First-principles data

Zn4S3Te (Cm), at 8 GPa / Stillinger-Weber (force field) / V/N 20.4 Å^3/atom
PtPd2NiSi4 (Pm) / r2SCAN meta-GGA / density of states within about 0.2 eV of the Fermi energy 0.276 states/eV per atom
ZnTiBr6 (R-3) / DFT-LDA / formation energy per atom -1.35 eV atom⁻¹
Nb3ZrO8 (I-42m), (110) biaxial strain, ε = +1.5% / DFT (PBEsol) (remark: doubtful: the cells may differ in a second way, such as a distortion that only some of them made, so their differences needn't come from the stated change) / density of states within about 0.4 eV of the Fermi energy 0.647 states/eV per atom / E(ε) − E(0) -3.726 meV per atom / ⟨σ_∥⟩ (tension positive) -2.052 GPa